| crystal | space group | case | theory | remark | result |
|---|---|---|---|---|---|
| beta-Ga2O3 | C2/m | Be migration by the vacancy mechanism, path: the lowest for long-range travel along one line, on Ga's site, paired with a vacancy of Ga, charge -4 | HSE | the pair may not be bound; a rival form or path lies close; not checked against measurements | lowest principal component of the activation elastic dipole tensor, transition state minus the orientation average of the ground state (positive if the crystal expands) -2.9 eV; intermediate principal value of the saddle-point elastic dipole tensor relative to the orientation-averaged ground state (positive = expansive) 2.3 eV; largest principal value of the saddle-point elastic dipole tensor relative to the orientationally averaged ground-state dipole tensor (positive for lattice expansion) 9.5 eV |
| pair of neutral Os atoms in vacuum | - | lowest electronic state found, spin-unrestricted | scalar-relativistic r2SCAN | - | total spin squared ⟨S²⟩ at an interatomic distance of 1 Å 6.18; total spin squared ⟨S²⟩ at an interatomic distance of 1.1 Å 6.01; total spin squared ⟨S²⟩ at an interatomic distance of 1.2 Å 6.01; total spin squared ⟨S²⟩ at an interatomic distance of 1.3 Å 2.01; total spin squared ⟨S²⟩ at an interatomic distance of 1.4 Å 2.01; total spin squared ⟨S²⟩ at an interatomic distance of 1.5 Å 2.01 |
| C40 tantalum disilicide | - | - | r2SCAN + Boltzmann transport | this method missed its lab check | phonon-limited electron mean free path at 295 K along the a axis, calculated as ρλ divided by the phonon-limited resistivity 5.16 nm; c-axis electron mean free path at 295 K, ρλ/ρ$_{ph}$ 10.0 nm; λ$_e$ along a (current-weighted, T = 295 K) 6.09 nm; λ$_e$ along c (current-weighted, T = 295 K) 13.4 nm |
| monoclinic HfO2 | P21/c | interstitial W, charge +2 | r²SCAN | - | mean net Bader charge of 2 oxygen atoms located 2.1 Å from the center of the defect (algebraically lower of 2 site types there) -1.31 e; net Bader charge of one oxygen atom located 2.1 Å from the center of the defect, for the higher-valued of 2 kinds of site there -1.27 e; mean Bader charge per atom for 3 O atoms lying 2.2 Å from the defect center -1.30 e; net atomic charge from Bader analysis for one O atom 2.3 Å from the center of the defect -1.33 e; net atomic charge from Bader analysis for one Hf atom 2.5 Å from the center of the defect 2.42 e; net Bader charge of one hafnium atom located 2.8 Å from the center of the defect, for the lower-valued of 2 kinds of site there 2.50 e |